First-principles data

| crystal | symmetry | method | E_f [eV atom⁻¹] |
|---|---|---|---|
| Cu₆Ga₃S₄Sc₂Si₂₅Zr₁₇ | Amm2, #38 | DFT (r2SCAN) | -0.82 |
| HfAs2O7 | P21 | DFT (r2SCAN) | -2.06 |
| Zn₃Zr | Fm3̄m, #225 | DFT (r2SCAN) | -0.18 |
| Hf₃O₁₈Rb₂ThY₆ | P2₁/m, #11 | r²SCAN+rVV10 | -3.67 |
| Al₃Ge₄Ir₃ | Im3̄m, #229 | DFT (r2SCAN) | -0.49 |
| Be₉N₈Sc₂ | P6₃/mmc, #194 | DFT (r2SCAN) | -1.34 |
| Ge₈SbTe | Cmc2₁, #36 | r²SCAN+D4 | 0.02 |
| Ag₂NiO₄Zn | C2/c, #15 | DFT (r2SCAN) | -0.87 |